Computed values

We ran PBE0-D3(BJ)//ωB97X-D3(BJ) on the gas-phase ion-pair formation e⁻ + Zr(NCO)4 → Zr(NCO)3⁺ + NCO⁻ + e⁻ (remark: not checked against measurements) and found that its minimum energy thermochemically required for the reaction at 0 K is 8.91 eV. When gas-phase dissociative attachment (e + Ca(O2CH)2 → O2CH + Ca(O2CH)⁻) is calculated with PBE0-D3(BJ)//ωB97X-D3(BJ) (remark: not checked against measurements), the minimum energy thermochemically required for the reaction at 0 K is 4.80 eV. We ran ωB97M-V//ωB97X-D3(BJ) on the gas-phase ion-pair formation e⁻ + MoO(NMe2)2 → MoO(NMe2)⁺ + NMe2⁻ + e⁻ (remark: not checked against measurements) and found that its minimum energy thermochemically required for the reaction at 0 K is 9.93 eV. When the gas-phase reaction e + SnF(OH)2 → Sn(OH)2 + F⁺ + 2e is calculated with B2GP-PLYP-D3(BJ)//ωB97X-D3(BJ) (remark: not checked against measurements), the minimum energy thermochemically required for the reaction at 0 K is 20.15 eV. We ran PBE0-D3(BJ)//ωB97X-D3(BJ) on gas-phase AlCl3⁺ production via e⁻ + AlCl3(C2H4) → AlCl3⁺ + C2H4 + 2e⁻ (remark: not checked against measurements) and found that its minimum energy thermochemically required for the reaction at 0 K is 11.81 eV. We ran ωB97M-V//ωB97X-D3(BJ) on the gas-phase reaction e + V(O)H2 → VH2⁺ + O + 2e with rearrangement of the fragment ion (remark: not checked against measurements; unsure, as CCSD(T) disagrees) and found that its minimum energy thermochemically required for the reaction at 0 K is 12.80 eV. We ran PBE0-D3(BJ)//ωB97X-D3(BJ) on gas-phase Ru(CO)2⁺ production via e⁻ + Ru(CO)3 → Ru(CO)2⁺ + CO + 2e⁻ (remark: not checked against measurements) and found that its minimum energy thermochemically required for the reaction at 0 K is 9.23 eV. When the gas-phase ion-pair formation e⁻ + ZnCl(NSi2H6) → Zn(NSi2H6)⁺ + Cl⁻ + e⁻ is calculated with PBE0-D3(BJ)//ωB97X-D3(BJ) (remark: not checked against measurements), the minimum energy thermochemically required for the reaction at 0 K is 9.12 eV. When the gas-phase reaction e + MgClBr → MgCl + Br⁺ + 2e is calculated with B2GP-PLYP-D3(BJ)//ωB97X-D3(BJ) (remark: not checked against measurements), the minimum energy thermochemically required for the reaction at 0 K is 15.72 eV. We ran ωB97M-V//ωB97X-D3(BJ) on the gas-phase dissociative ionization e⁻ + ZrF → Zr⁺ + F + 2 e⁻ (remark: not checked against measurements; a ground state's spin is unsure; an atom's spin-orbit lowering may be too small) and found that its minimum energy thermochemically required for the reaction at 0 K is 12.92 eV. We ran PBE0-D3(BJ)//ωB97X-D3(BJ) on the ZnCl⁺ + Cl + 2e⁻ channel in electron ionization of gaseous ZnCl2 (remark: not checked against measurements) and found that its minimum energy thermochemically required for the reaction at 0 K is 13.29 eV. We ran r2SCAN-D4//ωB97X-D3(BJ) on electron-impact ion-pair formation from gas-phase MnOCl giving MnCl⁺ and O⁻ (remark: not checked against measurements) and found that its minimum energy thermochemically required for the reaction at 0 K is 10.70 eV.